First-principles data

cubic Pt3Ti in Pm-3m, cubic, anti-phase boundary on the (001) plane, with a shift of 1/2[110] / PBEsol on r²SCAN geometries (remark: the same calculation in r2SCAN missed its lab check) / fault energy per unit area -8.5 mJ/m²
cubic Si in Fd-3m, cubic, (111) CTB, with 2×10²⁰ free electrons per cm³ / HSE06 on r²SCAN geometries (remark: not checked against measurements; the cell has little or no gap) / fault energy per unit area 21.9 mJ/m²
CdTe in F-43m, coherent twin boundary on (111), a rotation twin, under 2% tensile biaxial strain in the plane / HSE06 on r²SCAN geometries (remark: not checked against measurements) / fault energy per unit area 5.4 mJ/m²
hexagonal CdS in P63mc, hexagonal, IDB* inversion domain boundary on (10-10), under 2% tensile biaxial strain in the plane / HSE06 on r²SCAN geometries (remark: not checked against measurements) / fault energy per unit area 70.7 mJ/m²
I2-type stacking fault in the (0001) plane of random substitutional hcp Ru0.917W0.083, without segregation / r2SCAN meta-GGA (remark: this method missed its lab check) / stacking fault energy (SFE) 614 mJ/m²
cubic GaSb in F-43m, cubic, intrinsic SF on (111), with 2×10²⁰ free electrons per cm³ / HSE06 on r²SCAN geometries (remark: not checked against measurements) / fault energy per unit area 44.0 mJ/m²
hexagonal Cd in P63/mmc, hexagonal, extrinsic-type stacking fault on the (0001) plane / PBEsol on r²SCAN geometries (remark: not checked against measurements) / fault energy per unit area 108 mJ/m²
C in Fd-3m, intrinsic stacking fault on (111), with 10×10²⁰ free holes per cm³ / r2SCAN meta-GGA (remark: not checked against measurements) / fault energy per unit area 287 mJ/m²
Pd in Fm-3m, coherent twin boundary on (111), under 3% tensile strain along the plane's normal, counting the work against that constant stress / RPBE on r²SCAN geometries (remark: not checked against measurements) / fault energy per unit area 45.7 mJ/m²
cubic InAs in F-43m, cubic, intrinsic SF on (111), with 10×10²⁰ free holes per cm³ / PBEsol on r²SCAN geometries (remark: not checked against measurements) / fault energy per unit area 30.8 mJ/m²
Cu3Au in Pm-3m, superlattice intrinsic stacking fault on (111), with a shift of 1/3[-1-12], under 2% tensile biaxial strain in the plane / r2SCAN meta-GGA (remark: this method missed its lab check) / fault energy per unit area 70.0 mJ/m²
hexagonal BeO in P63mc, hexagonal, I1-type BSF on (0001), under 3% tensile strain along the plane's normal, counting the work against that constant stress / PBEsol on r²SCAN geometries (remark: not checked against measurements) / fault energy per unit area 27.8 mJ/m²
cubic V in Im-3m, cubic, (112) CTB, after sliding sideways from the ideal structure, under 3% compressive strain along the plane's normal, counting the work against that constant stress / LDA on r²SCAN geometries (remark: not checked against measurements) / fault energy per unit area 260 mJ/m²
AlP in F-43m, intrinsic stacking fault on (111) / PBEsol on r²SCAN geometries / fault energy per unit area 11.4 mJ/m²
hexagonal GaN in P63mc, hexagonal, prism-plane stacking fault with (11-20) fault plane, with a shift of 1/2[1-101] / LDA on r²SCAN geometries (remark: not checked against measurements) / fault energy per unit area 1036 mJ/m²
hexagonal InN in P63mc, hexagonal, IDB* inversion domain boundary on (10-10), with 10×10²⁰ free electrons per cm³ / HSE06 on r²SCAN geometries (remark: not checked against measurements; the cell has little or no gap) / fault energy per unit area 199 mJ/m²
cubic ZnTe in F-43m, cubic, (111) CTB, a rotation twin, with 10×10²⁰ free electrons per cm³ / r2SCAN meta-GGA (remark: not checked against measurements) / fault energy per unit area 9.3 mJ/m²
cubic Mo in Im-3m, cubic, (112) CTB, under 2% tensile biaxial strain in the plane / RPBE on r²SCAN geometries (remark: not checked against measurements) / fault energy per unit area 568 mJ/m²
AlN in P63mc, I2 stacking fault on (0001), with 10×10²⁰ free electrons per cm³ / HSE06 on r²SCAN geometries (remark: not checked against measurements) / fault energy per unit area -45.1 mJ/m²
intrinsic (111) stacking fault in compositionally disordered zinc-blende GaAs0.917Bi0.083, without segregation / PBEsol on r²SCAN geometries (remark: the same calculation in r2SCAN missed its lab check) / stacking fault energy (SFE) 47.4 mJ/m²
hexagonal Ti in P63/mmc, hexagonal, (10-12) CTB / RPBE on r²SCAN geometries (remark: not checked against measurements) / fault energy per unit area 331 mJ/m²
GaP in F-43m, shifted antiphase boundary on (110), after sliding sideways from the ideal structure / PBEsol on r²SCAN geometries (remark: not checked against measurements) / fault energy per unit area 767 mJ/m²
cubic AlAs in F-43m, cubic, hexagonal stacking inclusion, four layers thick, on (111), both faces together / HSE06 on r²SCAN geometries (remark: not checked against measurements) / fault energy per unit area 49.5 mJ/m²
hexagonal SiC in P63mc, hexagonal, (0001) 1SSF(4,2), 6H polytype, Zhdanov numbers counted towards the Si face, with 2×10²⁰ free electrons per cm³ / HSE06 on r²SCAN geometries (remark: not checked against measurements) / fault energy per unit area -10.5 mJ/m²
Sc in P63/mmc, inclusion of four cubically stacked layers on (0001), both faces together / r2SCAN meta-GGA (remark: not checked against measurements) / fault energy per unit area 403 mJ/m² / unrelaxed fault energy 424 mJ/m²
hexagonal Ru in P63/mmc, hexagonal, deformation-type intrinsic stacking fault (I2) on (0001), in a short supercell / RPBE on r²SCAN geometries (remark: the same calculation in r2SCAN missed its lab check on alloys) / fault energy per unit area 582 mJ/m²
hexagonal GaAs in P63mc, hexagonal, prism-plane stacking fault with (11-20) fault plane, with a shift of 1/2[1-101] / LDA on r²SCAN geometries (remark: not checked against measurements) / fault energy per unit area 447 mJ/m²
cubic AlSb in F-43m, cubic, (111) CTB, a rotation twin, under 3% tensile strain along the plane's normal, counting the work against that constant stress / PBEsol on r²SCAN geometries (remark: not checked against measurements) / fault energy per unit area 6.4 mJ/m²
Au in Fm-3m, intrinsic stacking fault on (111), in a short supercell / r2SCAN meta-GGA (remark: this method missed its lab check on alloys) / fault energy per unit area 30.5 mJ/m²
hexagonal CdSe in P63mc, hexagonal, IDB* inversion domain boundary on (11-20), after sliding sideways from the ideal structure / r2SCAN meta-GGA (remark: not checked against measurements) / fault energy per unit area 110 mJ/m²
BeSe in F-43m, shifted antiphase boundary on (110), after sliding sideways from the ideal structure / r2SCAN meta-GGA (remark: not checked against measurements) / fault energy per unit area 643 mJ/m²
cubic InSb in F-43m, cubic, intrinsic SF on (111), under 3% tensile strain along the plane's normal, counting the work against that constant stress / r2SCAN meta-GGA (remark: not checked against measurements) / fault energy per unit area 27.2 mJ/m²